Calculated properties

* Os2Al3 (I4/mmm), substitutional chlorine on the aluminum site, Wyckoff position 2a of Al: r2SCAN + defect scattering theory (remark: not checked against measurements) residual resistivity in the dilute limit (averaged over directions) 42.5 μΩ cm per at.%, residual resistivity in the dilute limit (along a) 14.7 μΩ cm per at.%, residual resistivity in the dilute limit (along c) 98.2 μΩ cm per at.%
* bare TiN(100), dichlorobis(cyclopentadienyl)hafnium adsorbed, 1.16 nm² cell: transition-state theory on rev-vdW-DF2//r2SCAN+rVV10 (remark: not checked against measurements) Arrhenius activation energy of molecular desorption (250 °C) 0.95 eV, log10 of the rate constant of molecular desorption in s⁻¹ (150 °C) 6.0, log10 of the rate constant of molecular desorption in s⁻¹ (250 °C) 8.2, log10 of the rate constant of molecular desorption in s⁻¹ (350 °C) 9.7, log10 of the rate constant of molecular desorption in s⁻¹ (450 °C) 10.7
* clean W(110), F atom (in F5Mo; bonded to Mo) of the adsorbed product of the step MoF6 → MoF5* + F*, adsorbed at an areal density of 0.88/nm²: RPBE ΔSCF on r2SCAN+rVV10 geometries (remark: its lab check passed, but had no case like this; the product may have lower forms) core-level F 1s binding energy (from the Fermi level, calibrated to one measured line) 682.65 eV
* amorphous In-Ga-Zn-O (In:Ga:Zn = 2:1:2), O atom (bonded to 2 In, 1 Ga and 1 Zn; 3.24 Å from the defect) at an O vacancy (charge +2; the missing O was bonded to 2 In, 1 Ga and 1 Zn; nearest metals Zn at 1.9 Å, Ga at 2.0 Å, In at 2.4 Å, In at 2.6 Å and Ga at 3.3 Å): LAK on r2SCAN geometries (remark: such values missed their lab check; a learned potential made the glass; the sign means little, as η is near 1) quadrupole coupling C_Q of ¹⁷O -2.69 MHz
* amorphous SiO2 with 4.1 OH/nm², reaction O-H* + Hf(OiPr)4 → O-Hf(OiPr)3* + iPrOH (Hf(OiPr)4 = tetraisopropoxohafnium) at a full inhibitor layer of bis(dimethylamino)dimethylsilane (bound by SiMe2(NMe2)2 + H* → SiC4H12N* + C2H7N; 2.1 per nm²), 1.45 nm² periodic slab, gas held at 10 Pa: transition-state theory on optB88-vdW//r2SCAN+rVV10 (remark: not checked against measurements; one patch of a glass that a learned potential made; the separated products may be too high; the slab has a lower form; with estimated vibrations) Arrhenius activation energy of desorption of the gaseous product (250 °C) 0.55 eV, log10 of the rate constant of desorption of the gaseous product in s⁻¹ (250 °C) 12.3
* low-density amorphous InGaZnO4 (5.53 g/cm³), Ga atom (bonded to 4 O; 3.77 Å from the defect) at an O vacancy (charge +2; the missing O was bonded to 1 In, 1 Ga and 1 Zn; nearest metals Ga at 2.0 Å, Zn at 2.1 Å, In at 2.3 Å, Ga at 2.6 Å and Ga at 3.3 Å): r2SCAN meta-GGA (remark: such values missed their lab check; a learned potential made the glass; includes a lasting rearrangement of the glass) quadrupole coupling C_Q of ⁷¹Ga -16.6 MHz, field-gradient asymmetry η 0.04
* ZrO2 with the monoclinic P21/c structure and 12.5% cationic substitution by Ce, εxx = εyy = 0% referred to the polar phase's (001) plane, this phase's own lowest-energy orientation, one SQS realization, Zr28Ce4O64: DFT (PBEsol) (remark: not checked against measurements) calculated band gap (counting any defect levels) 2.22 eV
* a free-standing (001) film of 6 cation layers cut from polar orthorhombic (Pca21) HfO2, polar axis c, with 1 × (O²⁻ added on the positive face and O²⁻ taken off on the negative face) per 26 Å² cell, faces named by its polarization as cut: PBEsol on r2SCAN+rVV10 geometries (remark: not checked against measurements) energy of the crystal that it was cut from relative to the bulk monoclinic (P21/c) phase 60.0 meV per cation
* reaction HCl* + O* → OH* + Cl* on Mo/Si-terminated tetragonal MoSi2(110): rev-vdW-DF2 (remark: not checked against measurements) reaction energy (each species adsorbed separately) -0.79 eV
* gaseous CrOBr3⁻, anion of: tribromooxochromium: ωB97M-V//ωB97X-D3(BJ) ground-state spin multiplicity 3
* pair of neutral Be and Ba atoms in vacuum, zero of energy at infinitely separated atoms, lowest electronic state obtained: scalar-relativistic ωB97M-V (remark: not checked against measurements) interaction energy (0.4 Å apart) 910.0 eV, interaction energy (0.45 Å apart) 680.6 eV, interaction energy (0.5 Å apart) 517.3 eV, interaction energy (0.6 Å apart) 308.1 eV, interaction energy (0.7 Å apart) 191.5 eV, interaction energy (0.8 Å apart) 125.5 eV
* α-In2Se3/α-In2Se3 bilayer (top layer fourfold side down, bottom layer fourfold side up, stacking AcBbA BcCaB), out-of-plane pressure of 2 GPa, stacking labeled bottom to top, anions in uppercase: rev-vdW-DF2 with spin-orbit coupling (remark: not checked against measurements; a layer's own planes slip at some shifts, so it may keep its form only by symmetry) valence band maximum relative to the vacuum above (at Γ) -6.478 eV, share of the valence band maximum on layer 1 from the bottom 1 %, share of the valence band maximum on layer 2 from the bottom 99 %, conduction band minimum relative to the vacuum above (at Γ) -6.033 eV, share of the conduction band minimum on layer 1 from the bottom 46 %, share of the conduction band minimum on layer 2 from the bottom 54 %